compound & space group & system & method & remark & result \\
\hline
ZrNiTl$_2$Te$_4$ & I-42m, No. 121 & - & PET-OMat-S (machine-learned potential) & - & energy of formation -0.34 eV per atom \\
In2Ga2P3As & R3m & +1% uniaxial strain along [0001] & DFT (LDA) & - & volume 23.3 Å³ per atom \\
Mo$_7$Ta & C2/m, No. 12 & at 16 GPa & DFT-PBE & - & density of states within about 0.2 eV of the Fermi level 0.543 states/eV per atom \\
Zr2MoWFe8 & P3m1 & - & DFT-PBEsol & doubtful & density 10.02 g/cm³; mean distance to the nearest neighbour 2.468 Å; lattice constant a 4.719 Å; lattice constant c 7.813 Å; mean distance from the Zr site to its 16 nearest neighbours 2.808 Å \\
SiSn & Pmma, No. 51 & - & DFT-PBEsol & without LO-TO splitting & top optical phonon 411 cm⁻¹ \\
SnSiGe$_2$ & P3m1, No. 156 & at 1.5 GPa & DFT-PBE & - & change in volume -2.479 % \\
AgMnBr₂ & R3m & - & DFT-PBEsol & - & volume 24.4 Å³ per atom \\
TiWO$_4$ & Pmn2$_1$, No. 31 & (001) in-plane biaxial strain of +2% & DFT-r2SCAN & - & volume 11.0 Å³ per atom \\